Calculations on Ge-site Sb (Sb_Ge) (next to 4 Si) in rhombohedral ordered Si0.5Ge0.4Sn0.1 [#160] (25% Sb-doped) with DFT-r2SCAN yield an a-axis length of 4.032 Å, a cell length c of 50.40 Å, a mean distance between the dopant and its 4 nearest neighbours of 2.624 Å and a change in average atomic volume of 5.464 %.
With DFT-PBE, we obtain for a neutral Ga-on-Mn antisite in MnGa4 [Im-3m] (30-atom cell, Mn-rich) an energy of formation of 3.86 eV.
With DFT-PBE, we obtain for the (010) surface of CoNiGeSi [Pmc21] (17.7 Å film) a mean NN distance of 2.297 Å, a film thickness t from the outermost nuclear positions of 16.36 Å and a closest atom–atom distance of 2.241 Å.
With DFT-PBEsol, we obtain for monoclinic ordered Hg0.4Zn0.6S [#8] an a-axis length of 6.770 Å, a lattice parameter b of 3.909 Å and a cell length c of 16.41 Å.
With PBE+D3(BJ), we obtain for I-site Cl (Cl_I) in rhombohedral NiBrI [#160] (substitution level 1/8) (remark: doubtful) a total spin moment per cell of 0.006 μB.
With DFT-PBE, we obtain for a neutral In vacancy defect (Vac_In) in cubic NaSrIn3P4 [#215] (36-atom host supercell) an avg. 1NN radial relaxation around the defect (+ outward, − inward) of 0.689 Å and a largest displacement magnitude among host-lattice atoms of 0.831 Å.
Calculations on a trigonal SnSi2Ge3(11-20) slab [#156] (H-terminated 6.0 Å slab) with DFT-r2SCAN yield an IP of 4.83 eV.
Calculations on Bi-site Ge (Ge_Bi) in rhombohedral BiAl3O6 [#146] (substitution level 1/4) with DFT-PBE yield a total spin moment per cell of 1 μB and a highest spin moment of any atom of 0.221 μB.
Calculations on a neutral Mo-on-Te antisite defect (Mo_Te) in trigonal ordered MoSSe0.5Te0.5 [#156] (24-atom host supercell) with rVV10 yield a computed HOMO-LUMO gap of 0.000 eV.
Calculations on orthorhombic Na2Bi2S3O [#44] with DFT-r2SCAN (remark: doubtful: the gap is so narrow that the bands may be inverted) yield a me* of 0.41 m₀.
With DFT-HSE06, we obtain for a monoclinic BaSbCl(010) slab [#9] (film thickness 5.3 Å) (remark: doubtful: the cells may differ in a second way, such as a distortion that only some of them made, so their differences needn't come from the stated change) an IP of 4.37 eV.
Calculations on a β-silicon carbide(110) slab (H-terminated 9.2 Å slab) with DFT-PBEsol yield an electron affinity (EA) of 3.19 eV.